Task: estimate the r2SCAN+D3(BJ) result for an ultrathin sheet of tetradymite-type Bi2SeTe2 (2 monolayers).
Answer: average nearest-neighbor distance 3.051 Å, thickness between the outermost atoms 17.54 Å and mean layer spacing 10.32 Å

Q: What does r2SCAN give for the (001) AgTa surface (#129) (film thickness 12.1 Å)?
A: The average nearest-neighbor distance is 2.797 Å, the slab thickness between the outermost nuclei is 10.52 Å and the separation of the closest pair of atoms is 2.770 Å.

Task: estimate the PBE result for the (11-20) AlScLa2O6 surface (#148) (film thickness 11.2 Å).
Answer: average nearest-neighbor distance 2.019 Å, slab thickness between the outermost nuclei 10.38 Å and separation of the closest pair of atoms 1.833 Å

Q: What does r2SCAN give for the (100) GaSr2SbO6 surface (#87) (film thickness 8.3 Å)?
A: The average nearest-neighbor distance is 2.016 Å, the slab thickness between the outermost nuclei is 7.773 Å and the separation of the closest pair of atoms is 1.798 Å.

Q: What does rev-vdW-DF2 give for an ultrathin sheet of SnPbO2 (#99) (4 monolayers)?
A: The average nearest-neighbor distance is 2.273 Å, the thickness between the outermost atoms is 17.50 Å and the mean layer spacing is 5.037 Å.

Task: estimate the PBEsol result for the (100) VMnSi2 surface (#4) (film thickness 4.6 Å).
Answer: average nearest-neighbor distance 2.222 Å, slab thickness between the outermost nuclei 3.151 Å and separation of the closest pair of atoms 2.094 Å

Q: What does PBEsol give for the (100) Sn2Cu2Ag surface (#12) (film thickness 3.9 Å)?
A: The average nearest-neighbor distance is 2.666 Å, the slab thickness between the outermost nuclei is 2.981 Å and the separation of the closest pair of atoms is 2.640 Å.

Q: What does r2SCAN give for the (100) tetragonal zirconium oxysulfide surface (#129) (film thickness 10.7 Å)?
A: The average nearest-neighbor distance is 2.308 Å, the slab thickness between the outermost nuclei is 10.34 Å and the separation of the closest pair of atoms is 2.010 Å.

Task: estimate the PBEsol result for the (11-20) NbTaHfC3 surface (#156) (film thickness 6.4 Å).
Answer: average nearest-neighbor distance 2.112 Å, slab thickness between the outermost nuclei 4.754 Å and separation of the closest pair of atoms 2.051 Å

Q: What does PBE give for the (11-20) Y4LaN5 surface (#166) (film thickness 3.5 Å)?
A: The average nearest-neighbor distance is 2.173 Å, the slab thickness between the outermost nuclei is 1.908 Å and the separation of the closest pair of atoms is 2.165 Å.

Task: estimate the PBE+D3(BJ) result for an ultrathin sheet of BiSbSeTe2 (#12) (3 monolayers).
Answer: average nearest-neighbor distance 2.990 Å, thickness between the outermost atoms 26.89 Å and mean layer spacing 9.873 Å

Task: estimate the PBE+D3(BJ) result for an ultrathin sheet of PtSeTe (#156) (2 monolayers).
Answer: average nearest-neighbor distance 2.601 Å, thickness between the outermost atoms 7.709 Å and mean layer spacing 5.004 Å

Q: What does PBE give for the (100) Al2GaRu2Pt surface (#65) (film thickness 4.2 Å)?
A: The average nearest-neighbor distance is 2.597 Å, the slab thickness between the outermost nuclei is 2.299 Å and the separation of the closest pair of atoms is 2.577 Å.

Q: What does PBEsol give for the (010) Ga2BaAs2 surface (#14) (film thickness 14.8 Å)?
A: The average nearest-neighbor distance is 2.598 Å, the slab thickness between the outermost nuclei is 12.91 Å and the separation of the closest pair of atoms is 2.312 Å.

Q: What does r2SCAN give for the (10-10) AlGa5N6 surface (#157) (film thickness 4.8 Å)?
A: The average nearest-neighbor distance is 1.861 Å, the slab thickness between the outermost nuclei is 3.243 Å and the separation of the closest pair of atoms is 1.841 Å.

Q: What does PBEsol give for the (110) SnSeS surface (#74) (film thickness 8.0 Å)?
A: The average nearest-neighbor distance is 2.557 Å, the slab thickness between the outermost nuclei is 5.958 Å and the separation of the closest pair of atoms is 2.475 Å.

Q: What does PBEsol give for the (11-20) surface of SrAl2Si2 (P-3m1) (4.2 Å film)?
A: The average nearest-neighbor distance is 2.586 Å, the slab thickness between the outermost nuclei is 2.373 Å and the separation of the closest pair of atoms is 2.449 Å.

Q: What does PBE give for the (11-20) AlGaSb2 surface (#160) (film thickness 6.6 Å)?
A: The average nearest-neighbor distance is 2.688 Å, the slab thickness between the outermost nuclei is 4.926 Å and the separation of the closest pair of atoms is 2.676 Å.

Q: What does PBE+D3(BJ) give for an ultrathin sheet of NbSSe (#186) (4 monolayers)?
A: The average nearest-neighbor distance is 2.508 Å, the thickness between the outermost atoms is 21.15 Å and the mean layer spacing is 5.965 Å.

Task: estimate the PBEsol result for the (11-20) Nb2CN surface (#166) (film thickness 7.8 Å).
Answer: average nearest-neighbor distance 2.099 Å, slab thickness between the outermost nuclei 6.354 Å and separation of the closest pair of atoms 2.073 Å

Task: estimate the PBE+D3(BJ) result for a sheet of WMoS2Te2 (Cm) (1 layer).
Answer: average nearest-neighbor distance 2.513 Å, thickness between the outermost atoms 3.402 Å, length of lattice vector a 3.323 Å and b lattice parameter 5.759 Å

Q: What does PBE give for the (10-10) surface of In3AlGa2P3As3 (P31m) (18.5 Å film)?
A: The average nearest-neighbor distance is 2.474 Å, the slab thickness between the outermost nuclei is 17.41 Å and the separation of the closest pair of atoms is 2.349 Å.

Task: estimate the r2SCAN result for the (11-20) surface plane of palladium(II) selenide (PdSe) (#194) (film thickness 3.8 Å).
Answer: average nearest-neighbor distance 2.482 Å, slab thickness between the outermost nuclei 2.288 Å and separation of the closest pair of atoms 2.482 Å

Q: What does PBE give for the (010) VNbAs4 surface (#8) (film thickness 6.7 Å)?
A: The average nearest-neighbor distance is 2.518 Å, the slab thickness between the outermost nuclei is 5.208 Å and the separation of the closest pair of atoms is 2.414 Å.

Task: estimate the r2SCAN result for the (11-20) surface of PbS (P63mc) (6.2 Å film).
Answer: average nearest-neighbor distance 2.610 Å, slab thickness between the outermost nuclei 3.880 Å and separation of the closest pair of atoms 2.501 Å

Q: What does r2SCAN give for the (100) γ-triphosphorus pentanitride surface (film thickness 5.2 Å)?
A: The average nearest-neighbor distance is 1.560 Å, the slab thickness between the outermost nuclei is 5.125 Å and the separation of the closest pair of atoms is 1.407 Å.

Q: What does PBEsol give for the (11-20) Zn2CdMgS4 surface (#156) (film thickness 5.9 Å)?
A: The average nearest-neighbor distance is 2.330 Å, the slab thickness between the outermost nuclei is 4.480 Å and the separation of the closest pair of atoms is 2.233 Å.

Task: estimate the rev-vdW-DF2 result for a sheet of Ge2SeTe (P21/m) (1 layer).
Answer: average nearest-neighbor distance 2.648 Å, thickness between the outermost atoms 8.789 Å, length of lattice vector a 4.079 Å and b lattice parameter 4.288 Å

Task: estimate the PBE result for the (11-20) AuLuGe surface (#186) (film thickness 4.4 Å).
Answer: average nearest-neighbor distance 2.769 Å, slab thickness between the outermost nuclei 2.595 Å and separation of the closest pair of atoms 2.706 Å

Task: estimate the PBEsol result for the (100) surface of TiW2 (Fmmm) (7.8 Å film).
Answer: average nearest-neighbor distance 2.586 Å, slab thickness between the outermost nuclei 6.281 Å and separation of the closest pair of atoms 2.483 Å

Q: What does PBEsol give for the (100) AgTiHf surface (#107) (film thickness 4.6 Å)?
A: The average nearest-neighbor distance is 2.736 Å, the slab thickness between the outermost nuclei is 3.560 Å and the separation of the closest pair of atoms is 2.419 Å.

Q: What does PBE give for a film, in (0001) orientation, of tantalum disilicide (TaSi2) (ca. 11 Å thick, outermost tantalum exchanged for niobium)?
A: The average nearest-neighbor distance is 2.585 Å, the thickness between the outermost atoms is 8.911 Å and the shortest interatomic distance between a substituted site and the remainder of the film is 2.549 Å.